Calculations on Sc3CO2 (Immm) with r²SCAN, for the best-conducting or the mean polarisation yield a lowest plasmon excitation energy (polarization-averaged or polarized along the best-conducting direction) of 1.84 eV. Calculations on TiV2O7 (C2) with r²SCAN+U yield a V/N of 12 Å^3/atom. With r²SCAN+rVV10, we obtain for K2MgH4 (I4/mmm) a bulk elastic modulus of 26 GPa. Calculations on HfSeS2 (P21/m) with HSE06+D3 yield a net magnetic moment μ of 0.0 μB/atom.